* one CO molecule on a substrate-free single-layer h-BN nanosheet with a triangular N-centered tetravacancy lined by 6 O atoms in place of the original rim atoms, activated complex for permeation: HSE06-D3(BJ) on r2SCAN+rVV10 geometries computed HOMO–LUMO gap at the Γ point in a periodic sheet of 68 atoms 5.88 eV
* one He atom on free-standing pristine monolayer 1T-PtSe2, activated complex for permeation: HSE06-D3(BJ) on r2SCAN+rVV10 geometries (remark: bonds of the sheet break open) computed HOMO–LUMO gap at the Γ point in a periodic sheet of 48 atoms 1.00 eV
* one Ne atom on free-standing monolayer h-BN with a divacancy, at the vdW adsorption minimum: HSE06-D3(BJ) on r2SCAN+rVV10 geometries computed HOMO–LUMO gap at the Γ point in a periodic sheet of 70 atoms 3.51 eV
* one Xe atom on free-standing monolayer h-BN with a ten-atom hole (two fused rings) whose 8 rim atoms each carry one H, the relaxed defect's two sides differ, and one is called the upper, in its physisorption well on the upper side: HSE06-D3(BJ) on r2SCAN+rVV10 geometries computed HOMO–LUMO gap at the Γ point in a periodic sheet of 94 atoms 5.63 eV
* one H2 molecule on free-standing pristine monolayer InSe, in its well within the opening: r2SCAN+rVV10 computed HOMO–LUMO gap at the Γ point in a periodic sheet of 64 atoms 1.97 eV
* free-standing h-BN monolayer with one N vacancy and one B atom on its surface, the relaxed defect's two sides differ, and one is called the upper, where it lands from above: HSE06-D3(BJ) on r2SCAN+rVV10 geometries computed HOMO–LUMO gap at the Γ point in a periodic sheet of 71 atoms 2.84 eV
* one Ar atom on free-standing monolayer h-BN with a triangular nine-atom hole (six B and three N) whose 9 rim atoms each carry one H, activated complex for permeation: r2SCAN+rVV10 computed HOMO–LUMO gap at the Γ point in a periodic sheet of 96 atoms 4.97 eV
* one Kr atom on free-standing monolayer h-BN with a four-atom hole (one N and its three neighbours) whose 6 rim atoms are replaced by O, activated complex for permeation: HSE06-D3(BJ) on r2SCAN+rVV10 geometries computed HOMO–LUMO gap at the Γ point in a periodic sheet of 68 atoms 5.86 eV
* one Ne atom on free-standing monolayer 1H-MoS2 with O in place of one S of the upper face, in its physisorption well on the upper side: HSE06-D3(BJ) on r2SCAN+rVV10 geometries computed HOMO–LUMO gap at the Γ point in a periodic sheet of 81 atoms 2.12 eV
* single Cl₂ molecule on pristine unsupported hexagonal BL SiO₂, at the vdW adsorption minimum: HSE06-D3(BJ) on r2SCAN+rVV10 geometries computed HOMO–LUMO gap at the Γ point in a periodic sheet of 84 atoms 4.87 eV
* one O2 molecule on free-standing monolayer 1H-WSe2 with two Se vacancies, one in each face and as close as they can be, dissociated and chemisorbed: HSE06-D3(BJ) on r2SCAN+rVV10 geometries (remark: one such state, which may not be the lowest) computed HOMO–LUMO gap at the Γ point in a periodic sheet of 79 atoms 1.99 eV